Computed values

At the a mean-field microkinetic model on RPBE//rev-vdW-DF2 (worse than guessing on published processes) level, thermal ALD of Mo on Mo(110) from Mo((CH3)3CN)2(N(CH3)2)2, then O3, then H2 (doses: 10 Pa for 2 s then 100 Pa for 10 s then 100 Pa for 10 s, with 5 s purges) (remark: this model missed its lab check; the model has no sink for the precursor's carbon, so any that stays limits growth; saturation is unsure, as dense layers rebuild the surface; no growth of Mo, with solid Mo4O11 favoured; that may be false, as this functional puts deposition too far uphill) shows a net number of Mo atoms deposited per unit area per cycle at 100 °C of 0.00 atoms/nm², a net number of Mo atoms deposited per unit area per cycle at 200 °C of 0.00 atoms/nm² and a net number of Mo atoms deposited per unit area per cycle at 300 °C of 0.00 atoms/nm².